First-principles data

compound & symmetry & theory & result \\
\hline
CsCdMnCl6 & C2 & r2SCAN + spin-orbit coupling & Mn orbital moment for magnetization along [3 0 −2] -0.008 μ_B; orbital magnetic moment of manganese with spins along [0.89 0 1] 0.005 μ_B \\
CrMnAlB2 & Amm2 & r2SCAN + spin-orbit coupling & orbital magnetic moment of chromium with spins along [0 1 0.22] 0.002 μ_B; orbital magnetic moment of manganese with spins along [0 1 0.22] 0.012 μ_B; orbital magnetic moment of chromium with spins along the a axis 0.002 μ_B; orbital magnetic moment of manganese with spins along the a axis 0.011 μ_B \\
Fe2Ir & Cmcm & r2SCAN + spin-orbit coupling & μ_orb of Ir (spins ∥ b) 0.117 μ_B; orbital moment per Ir atom (M ∥ c) 0.122 μ_B \\
CoRh2Pt3 & P21/m & r2SCAN + spin-orbit coupling & orbital magnetic moment of cobalt with spins along [1 0 −0.22] 0.074 μ_B; μ_orb of Co (spins ∥ b) 0.071 μ_B \\
Zr2Fe3Ru & P63/mmc & r2SCAN + spin-orbit coupling & orbital moment per Zr atom (M ∥ c) -0.023 μ_B; orbital moment per Fe atom (M ∥ c) 0.050 μ_B; orbital moment per Ru atom (M ∥ c) 0.042 μ_B; orbital magnetic moment of zirconium with spins along the a axis -0.018 μ_B; orbital magnetic moment of iron with spins along the a axis 0.059 μ_B; orbital magnetic moment of ruthenium with spins along the a axis 0.012 μ_B \\
Ti2VGa3 & Immm & r2SCAN + spin-orbit coupling & Ti orbital moment for magnetization along [0 1 −2] -0.007 μ_B; V orbital moment for magnetization along [0 1 −2] -0.019 μ_B; orbital magnetic moment of titanium with spins along [0 1 0.04] -0.005 μ_B; orbital magnetic moment of vanadium with spins along [0 1 0.04] -0.012 μ_B \\
SrMnGe2S6 & C2/c & r2SCAN + spin-orbit coupling & μ_orb of Mn (spins ∥ b) 0.006 μ_B; orbital magnetic moment of manganese with spins along [1 0 −0.27] 0.005 μ_B \\
HfCo2P2 & I4/mmm & r2SCAN + spin-orbit coupling & orbital magnetic moment of cobalt with spins along the a axis 0.022 μ_B \\
FeRu5 & Amm2 & r2SCAN + spin-orbit coupling & orbital magnetic moment of iron with spins along [0 1 0.55] 0.063 μ_B; orbital magnetic moment of iron with spins along the a axis 0.070 μ_B \\
VMnRu2 & P4/mmm & r2SCAN + spin-orbit coupling & orbital moment per Mn atom (M ∥ c) 0.025 μ_B; orbital magnetic moment of manganese with spins along the a axis 0.028 μ_B \\
Sr2TaVO6 & I4/m & r2SCAN + spin-orbit coupling & orbital magnetic moment of vanadium with spins along [0.82 1 0] -0.057 μ_B \\
SrMnF6 & R-3m & r2SCAN + spin-orbit coupling & orbital moment per Mn atom (M ∥ c) -0.015 μ_B; orbital magnetic moment of manganese with spins along the a axis -0.016 μ_B \\